Computed values

formula  space group  case  theory  remark  result
cubic KAg3S2  #227  -  r2SCAN+rVV10, harmonic  -  lowest optical phonon frequency ω_opt(Γ) in r2SCAN (< 0 if imaginary) -22 cm^-1; largest vibrational wavenumber at the Brillouin-zone centre (r2SCAN, LO shift omitted) 313 cm^-1; lowest phonon frequency at cell-doubling wave vectors from r2SCAN (negative values denote imaginary modes) -21 cm^-1; wavenumber of the largest imaginary mode at the r²SCAN level (written as negative, 0 if absent) -22 cm^-1; max. phonon freq. (r2SCAN) 323 cm^-1
tetragonal CdBeSe2  #122  -  r2SCAN, an upper bound  -  potential well depth ΔE of the polar state 0.0 meV per atom; polarisation reversal barrier 0.0 meV per atom
monoclinic Ni5Ru2 (201)  #15  -  DFT-r2SCAN  -  work function φ 5.05 eV
trigonal BiRu2O6  #162  -  DFT-r2SCAN  -  net magnetic moment μ 0.00 Bohr magnetons per atom
rhombohedral HfIn  #166  -  Meep, on r2SCAN  -  polarization extinction ratio (PER) of the wire grid at 365 nm 29.1 dB; pass-axis transmittance of the wire grid at 365 nm 69 %
orthorhombic CaPdGa  #62  -  DFT-r2SCAN  -  E_form -0.78 eV per atom
orthorhombic NbPdSi  #62  -  DFT-r2SCAN  -  V/N 15.1 Å³/atom
monoclinic Y6Ir2O  #12  -  DFT-r2SCAN  -  E_form -1.18 eV per atom
Ti4ZnN2  P63/mmc  -  Meep, on r2SCAN  -  polarization extinction ratio (PER) of the wire grid at 193 nm 20.0 dB; pass-axis transmittance of the wire grid at 193 nm 30 %
tetragonal MgHgGe2P4 (103)  #82  -  DFT-r2SCAN  may be polar  surface energy σ 0.78 J m-2
In5Ge  Cmmm  -  DFT-r2SCAN  -  V/N 25.5 Å³/atom
rhombohedral Au2Sb3  #166  -  r2SCAN+D4  -  D_calc 10.51 g/cm^3; decomposition energy ΔE_d (compound minus competing phases) 35 meV per atom; density of states at the Fermi energy 0.50 per eV per atom
tetragonal Sc2Mo  #139  -  DFT-r2SCAN  -  E_form 0.20 eV per atom
rhombohedral LiAg6F12  #148  -  r2SCAN, with independent particles  -  k (film, λ = 193 nm) 0.20; Re(ñ) of the film at 193 nm 1.53
tetragonal CaNiSn3 (001)  #107  spin-paired calculation  DFT-r2SCAN  -  surface energy σ 0.74 J m-2
monoclinic Li4Ni3Ti5O16  #8  -  r2SCAN+U  the magnetic order is undecided  maximum on-site magnetic moment 1.65 μ_B; μ_0M_s 0.17 T; energy change from FM to the most stable non-FM ordering -1 meV per magnetic atom
tetragonal Mo2Be  #140  -  DFT-r2SCAN  -  modulus of elasticity in shear 137 GPa; elastic modulus (E) 345 GPa
CaTa2Ru3  P4/mmm  -  DFT-r2SCAN  -  V/N 17.2 Å³/atom
cubic La3YO  #221  -  r2SCAN+rVV10  -  modulus of elasticity in shear 31 GPa; elastic modulus (E) 77 GPa
tetragonal LaZnPO  #129  -  DFT-r2SCAN  -  net magnetic moment μ 0.00 Bohr magnetons per atom
LiHgVO4  Cmcm  temperature: 300  r2SCAN+rVV10  -  largest principal value of the lattice thermal conductivity tensor at 300 K from r²SCAN with van der Waals interactions 3.7 W/m-K; lattice contribution to the thermal conductivity at 300 K (directional average, single isotope per element, r2SCAN + BTE) 3.18 W/m-K; Γ_4ph/Γ_total of heat-carrying phonons at 300 K (r2SCAN, BTE) 14.1 %; cutoff MFP giving half of the total lattice thermal conductivity at 300 K by the BTE with the r2SCAN meta-GGA 13.6 nm; lattice thermal conductivity κ_a at 300 K from r2SCAN BTE calculations 2.34 W/m-K; κ_ph(300 K) parallel to b from the Peierls–Boltzmann equation at the r²SCAN level 3.52 W/m-K
orthorhombic Tm3Ni2Ga9  #71  -  DFT-r2SCAN  -  bulk modulus 97 GPa
monoclinic Zr4Al2S (20-3)  #12  -  DFT-r2SCAN  -  surface energy σ 1.63 J m-2
triclinic Cu2InGaTeS3  #1  temperature: 600, bands: hse06, carriers: holes, doping: 19  strained cells' stresses (r2SCAN)  -  longitudinal elastic constant c_l (input to AMSET) 107 GPa